DFT results

hybrid DFT (HSE06) gives MgSc3Mn2 (P4/mmm) (remark: doubtful: it relaxed to a cell whose proportions differ from the given one's by over 8%) an elastic constant C13 of 46.36 GPa, an elastic constant C33 of 74.22 GPa, an elastic constant C44 of 65.26 GPa, a largest spin moment on one atom of 4.412 μB, a Poisson's ratio (Hill average) of 0.215 and a longitudinal speed of sound in a polycrystal of 5.710 km/s.